Computed values

According to TASK, an As vacancy near the interface of Al2O3 on In-terminated InAs(001) (8.2 Å into the InAs from interface 2, the lower cation-terminated (001) face of InAs against Al2O3, at a site bonded to 4 In) (remark: one site in one model; one charge is only metastable; includes a wider rearrangement of the stack; a charge may be bound only by the small cell; the same calculation in HSE06 missed its lab check) has a thermodynamic charge transition level ε(-2/-3) referenced to the InAs valence band maximum of 1.25 eV.